Calculated properties

With DFT-r2SCAN, we obtain for Ag6InSb [P4/mmm] a stiffness matrix element C11 of 116 GPa, a stiffness matrix element C12 of 79.4 GPa, a stiffness matrix element C13 of 76.6 GPa, a stiffness matrix element C33 of 114 GPa, a stiffness matrix element C44 of 28.6 GPa and a stiffness matrix element C66 of 35.0 GPa.
With r2SCAN+rVV10, we obtain for RbHgPdBr5 [C2/c, #15] a calculated Eg^dir of 0.88 eV and a calculated band gap with SOC of 0.82 eV.
With r2SCAN+rVV10, we obtain for RhHfTe4 [P2/m, #10] a ⟨ε2^inter⟩ (800–2500 nm) of 11.
With DFT-r2SCAN, we obtain for AuAlBi [P4/nmm, #129] a volume per atom of 22.0 Å³/atom.
With DFT-r2SCAN, we obtain for Tl3BeF5 [I4/mcm, #140] a calculated smallest same-k valence-to-conduction gap with SOC of 3.85 eV.
With DFT-r2SCAN, we obtain for LiBeP [P4/nmm, #129] a shear modulus G of 46.1 GPa, an elastic modulus (E) of 112 GPa, a transverse contraction ratio of 0.21, a D_calc of 1.99 g/cm³, a bulk modulus of 63.8 GPa and a universal anisotropy factor AU of 1.1. In experiments on it, the density is 1.98 g/cm³ (anti-PbFCl type).
With DFT-HSE06, we obtain for NaHgOsO4 [Cmcm, #63] a calculated Eg^dir of 1.53 eV.
Calculations on ScCuAl4 [Cmcm, #63] with DFT-r2SCAN yield an average Bader volume per Sc atom of 12.3 Å3, an average Bader volume per Cu atom of 26.8 Å3 and an average Bader volume per Al atom of 14.9 Å3.